Task: estimate the PBE result for Ge4Pt (101) (P4/nbm, #125) (7.6 Å thin film).
Answer: work function 4.13 eV

Task: estimate the PBE result for NiPdSi2 (100) (Pmn21, #31) (8.5 Å thin film).
Answer: work function 4.74 eV

Task: estimate the r2SCAN result for P on the Te site (P_Te) in a sheet of Hf3S2Se2Te2 (1 in every 6 substituted) (remark: doubtful).
Answer: work function 5.69 eV

Q: What does PBE give for NbO4Ti (100) (Cmmm, #65) (9.9 Å thin film)?
A: The work function is 4.79 eV.

Q: What does PBEsol give for L11 CuNi (11-20) (7.4 Å thin film)?
A: The work function is 4.63 eV.

Task: estimate the LDA result for a free-standing 2D crystal of FeS (iron(II) sulfide).
Answer: work function 5.10 eV

Q: What does PBEsol give for Ge2NiRu (100) (Pmn21, #31) (6.3 Å thin film)?
A: The work function is 4.61 eV.

Task: estimate the PBEsol result for PdSnTh (110) (F-43m, #216) (7.1 Å thin film).
Answer: work function 3.57 eV

Q: What does r2SCAN+SOC give for Ag2BiLi4Pb (11-20) (R3m, #160) (4.7 Å thin film)?
A: The work function is 3.70 eV.

Q: What does MS2 give for a (010) surface slab of GaSiTi2 (about 10 Å thick, orientation given in the ordered crystal's axes, with cadmium in place of the outermost gallium) (remark: doubtful)?
A: The work function is 4.20 eV.

Task: estimate the r2SCAN result for GaPtY (10-10) (P-62m, #189) (18.9 Å thin film).
Answer: work function 3.30 eV

Q: What does r2SCAN give for AlFe2W (110) (Fm-3m, #225) (6.2 Å thin film) (remark: not the ground state; doubtful)?
A: The work function is 4.66 eV.